[r2SCAN+rVV10] (101̄1)-oriented CoIn surface (space group P6/mmm), 10.4-Å-thick slab: calculated bandgap energy = 0.00 eV
[AM05] Al₂Ge₂Sr₃, (010)-oriented film, ca. 7 Å thick, outermost aluminum exchanged for gallium: electronic density of states near the Fermi level (within about 0.2 eV) = 0.564 states/eV per atom
[r²SCAN] UNi2 (space group P63/mmc), Nb substituting for U, 1 in 12: electronic density of states near the Fermi level (within about 0.4 eV) = 1.342 states/eV per atom, spin polarisation near the Fermi level = 30.29 %, net μ_spin per cell = 17.29 μ_B, largest single-site spin moment (m_max) = 1.481 μ_B
[HSE06] MgPt5Zn4 (space group P4/mmm), (101) surface, 8.5 Å film: work function φ = 4.09 eV
[r2SCAN+SOC] Hg₃S₄Zn (space group P4̄3m), neutral Zn vacancy (V_Zn), 32-atom host supercell, chemical potentials taken from the elemental phases (remark: doubtful: it includes the strain energy of another functional's geometry): E_f = 3.93 eV
[r²SCAN] (100)-oriented CuIrZr surface (space group Cmcm), 4.2-Å-thick slab: avg. NN distance rNN = 2.553 angstrom, film thickness (nucleus to nucleus) = 1.971 angstrom, smallest interatomic separation = 2.547 angstrom
[r²SCAN] As₆Sc₅Ti (space group C2/m): lattice constant a = 6.635 angstrom, b = 11.49 angstrom, c-axis lattice parameter = 6.636 angstrom
[HSE06] (010)-oriented As₂Ni₃Sb₂ surface (space group P2₁/c), 15.9-Å-thick slab: electronic density of states near the Fermi level (within about 0.2 eV) = 0.362 states/eV per atom